First-principles data

We ran r²SCAN ΔSCF on HSE06 geometries on an O atom (bonded to 3 Zr at 2.03 to 2.27 Å; 1.7 Å from the defect's centre; 2.6 Å into the amorphous ZrO2 from the interface) at an O vacancy (charge 0; 4.1 Å into the amorphous ZrO2 from the interface) in a stack of amorphous Al₂O₃ with an amorphous ZrO₂ overlayer (remark: atoms' shifts narrowly missed their lab check; one small model of the interface; includes a wider rearrangement of the stack) and found that its defect-induced shift in the O 1s binding energy of the same atom is 0.00 eV.

When an O atom (neighbours Ga at 1.89 Å (which has 3 O), Ga at 1.89 Å (4 O), Zn at 1.95 Å (4 O); 3.06 Å from the defect) at an O vacancy (charge 0; the missing O was bonded to 3 Ga; nearest metals Ga at 1.3 Å, Ga at 1.8 Å, Ga at 2.9 Å, Zn at 3.4 Å and Ga at 3.5 Å) in a-GaZnO (Ga:Zn = 2:1) is calculated with LAK ΔSCF on r²SCAN geometries (remark: not checked against measurements; a learned potential made the glass; includes a lasting rearrangement of the glass), the EB(O 1s) − ⟨EB(O 1s, defect-free film)⟩ is -0.48 eV.

We ran HSE06 ΔSCF on r²SCAN+rVV10 geometries on an O atom (bonded to Mo; one of 2 alike) of intact adsorbed MoO2Cl2 on (101̄0)-oriented AlN whose outermost Al atoms each carry one OH and whose outermost N atoms each carry one H (coverage 1.08 per nm²) (remark: not checked against measurements; the surface is metastable, as it has a lower form) and found that its O 1s binding energy shift relative to O bonded to Mo in gas-phase MoO₂Cl₂ is -2.61 eV.

We ran r²SCAN ΔSCF on HSE06 geometries on an O atom (bonded to 3 Al at 1.83 to 2.06 Å and 1 Sn at 2.18 Å; bonded to the added Sn; 2.0 Å into the amorphous Al2O3 from the interface) at Sn on Ga's site with added H (charge +2; 0.6 Å into the amorphous InGa3Zn2O8 from the interface) in a stack of amorphous InGa₃Zn₂O₈ with an amorphous Al₂O₃ overlayer (remark: atoms' shifts narrowly missed their lab check; one small model of the interface; includes a wider rearrangement of the stack; an unsure alignment) and found that its O 1s chemical shift from the average binding energy in the bulk-like region of the amorphous Al₂O₃ in the absence of the defect is 0.94 eV.

We ran HSE06 ΔSCF on an added O atom (bonded to 4 Hf at 2.09 to 2.29 Å; 1.8 Å into the amorphous HfO2 from the interface) at interstitial O (charge 0; 1.8 Å into the amorphous HfO2 from the interface) in a stack of amorphous HfO2 on amorphous SiO2 (remark: atoms' shifts narrowly missed their lab check; one small model of the interface; includes a wider rearrangement of the stack; atoms move off their sites) and found that its O 1s chemical shift from the average binding energy in the bulk-like region of the amorphous HfO₂ in the absence of the defect is 0.46 eV.

We ran r²SCAN ΔSCF on HSE06 geometries on an O atom (bonded to 2 Si at 1.61 to 1.75 Å with an angle of 127°; 2.6 Å from the defect's centre; 0.8 Å into the amorphous SiO2 from the interface at the Si face (0001) of 4H-SiC) at a C vacancy (charge -2; 1.3 Å into the 4H-SiC from the interface at the Si face (0001) of 4H-SiC) in a stack of 4H-SiC with SiO₂ films on its polar faces (remark: atoms' shifts narrowly missed their lab check; one small model of the interface) and found that its O 1s chemical shift from the average binding energy in the bulk-like region of the amorphous SiO₂ in the absence of the defect is -2.83 eV.

We ran r²SCAN ΔSCF on an O atom (of a hydroxyl; neighbours In at 2.14 Å (which has 5 O), In at 2.25 Å (5 O); H at 0.979 Å; 0.98 Å from the defect) at interstitial H (charge +1; as a hydroxyl; nearest metals In at 2.6 Å, In at 2.6 Å, In at 2.6 Å, Zn at 2.7 Å and Zn at 3.0 Å) in amorphous InGaZnO₄ quenched at 3 K/ps (remark: a learned potential made the glass; without the cell's charged background, about 0.2 eV higher per unit of positive charge) and found that its EB(O 1s) − ⟨EB(O 1s, defect-free film)⟩ is 0.96 eV.

When In on Hf's site next to Zr on Hf's site in monoclinic HfO2 in P21/c (charge -1, atom: O with 1 Zr at 2.01 Å, 1 Hf at 2.09 Å and 1 In at 2.12 Å, 2.0 Å from the defect) is calculated with r²SCAN ΔSCF (remark: such values missed their lab check), the O 1s binding energy shift with respect to the corresponding site in the pristine bulk is -0.49 eV, the O 1s XPS chemical shift vs. the mean of all oxygen sites in the defect-free crystal is -0.74 eV, the initial-state O 1s binding-energy shift with respect to the corresponding site in the pristine crystal is -0.37 eV and the final-state contribution to the O 1s core-level shift relative to the same site in the perfect crystal is -0.12 eV.

When Va_N in disilicon dinitride oxide in Cmc2₁, orthorhombic (charge +3, atom: O with 3 Si at 1.76 to 1.93 Å, 4.6 Å from the defect) is calculated with HSE06 ΔSCF on r²SCAN geometries (remark: such values missed their lab check; metastable, as the same atoms form a lower defect; a lower, rearranged state exists), the O 1s core-level shift relative to the perfect crystal is 2.78 eV.

We ran r²SCAN ΔSCF on an O atom (neighbours In at 2.15 Å (which has 5 O), In at 2.24 Å (6 O), In at 2.37 Å (4 O), In at 2.45 Å (6 O); 3.46 Å from the defect) at an O vacancy holding one H (charge -1; as H on metal; the missing O was bonded to 3 In; nearest metals In at 1.7 Å, In at 1.9 Å, In at 2.3 Å, Zn at 3.0 Å and In at 3.8 Å) in a-InZnO (In:Zn = 5:1) (remark: not checked against measurements; a learned potential made the glass; it may ionize in a larger cell; metals trap two of the electrons, and in HSE06 such forms are almost never as stable as charge +1; without the cell's charged background, about 0.2 eV higher per unit of positive charge) and found that its EB(O 1s) − ⟨EB(O 1s, defect-free film)⟩ is -0.34 eV.

We ran r²SCAN ΔSCF on an O atom (bonded to 3 Hf at 2.02 to 2.20 Å; 2.4 Å from the defect's centre; 3.2 Å into the monoclinic HfO2(001) from the electrode's outer plane) at an O vacancy (0.9 Å outside the electrode's outer plane) in a stack of TiN(111)/monoclinic HfO₂(001)/TiN(111) capacitor (remark: atoms' shifts narrowly missed their lab check; one small model of the interface; the shift's zero is unsure by a few tenths of an eV) and found that its O 1s core-level binding-energy shift ΔEB from the mean peak position 3 to 5.5 Å from the metal in monoclinic HfO₂(001) with the defect absent is -0.30 eV.

When Bi_La in hexagonal lanthanum(III) oxide in P3̄m1, trigonal (charge -2, atom: O with 1 Bi at 2.48 Å and 5 La at 2.54 to 2.77 Å, 2.5 Å from the defect) is calculated with HSE06 ΔSCF on r²SCAN geometries (remark: such values missed their lab check; metastable, as the same atoms form a lower defect), the O 1s binding energy shift with respect to the corresponding site in the pristine bulk is 0.03 eV and the O 1s XPS chemical shift vs. the mean of all oxygen sites in the defect-free crystal is -0.23 eV.

When an O atom (bonded to 1 In at 2.02 Å and 2 Hf at 2.11 to 2.12 Å; 2.4 Å from the defect's centre; 0.3 Å into the amorphous In3GaZn2O8 from the interface) at an O vacancy (charge 0; 0.7 Å into the amorphous In3GaZn2O8 from the interface) in a stack of amorphous In₃GaZn₂O₈ with an amorphous HfO₂ overlayer is calculated with HSE06 ΔSCF (remark: atoms' shifts narrowly missed their lab check; one small model of the interface), the O 1s chemical shift from the average binding energy in the bulk-like region of the amorphous In₃GaZn₂O₈ in the absence of the defect is -0.39 eV.

We ran LAK ΔSCF on r²SCAN geometries on the O atom (of those within 4 Å) whose 1s level changes most at interstitial H (charge -1) in a-InGaO (In:Ga = 2:1) (remark: not checked against measurements; a learned potential made the glass; without the cell's charged background, about 0.2 eV higher per unit of positive charge; some sites aren't minima in HSE06; some sites include a lasting rearrangement of the glass; most sites probably have a lower form) and found that its mean O 1s binding-energy shift of the 6 sites coordinated by 3 In and 1 Ga, referenced to the mean for O in the defect-free film is -0.15 eV and its average O 1s binding energy shift of the 4 O atoms coordinated by 4 In, with respect to the O average in the defect-free film is -0.36 eV.

When an O atom (bonded to H and C; donating an H bond to O) of intact adsorbed hexafluoroacetylacetone (enol) on clean In₀.₅Ga₀.₅As(110) (coverage 0.69 per nm²) is calculated with r²SCAN ΔSCF on r²SCAN+rVV10 geometries (remark: not checked against measurements; the alloy is an ordered stand-in), the ΔEB O 1s vs. gas-phase Hhfac O bonded to H and C is -3.11 eV, the initial-state part of the O 1s shift (relative to O bonded to H and C in gaseous Hhfac) is -1.28 eV and the final-state (screening) part of the O 1s shift (relative to O bonded to H and C in gaseous Hhfac) is -1.83 eV.

We ran r²SCAN ΔSCF on an O atom (neighbours Zn at 2.01 Å (which has 4 O), Zn at 2.04 Å (4 O), In at 2.13 Å (5 O), In at 2.15 Å (5 O); 3.94 Å from the defect) at an O vacancy holding one H (charge +1; as H on metal; the missing O was bonded to 3 In; nearest metals In at 1.9 Å, In at 2.3 Å, In at 2.6 Å, Zn at 3.3 Å and Zn at 3.3 Å) in a-InZnO (In:Zn = 1:1) (remark: not checked against measurements; a learned potential made the glass; includes a lasting rearrangement of the glass; without the cell's charged background, about 0.2 eV higher per unit of positive charge) and found that its EB(O 1s) − ⟨EB(O 1s, defect-free film)⟩ is -0.20 eV.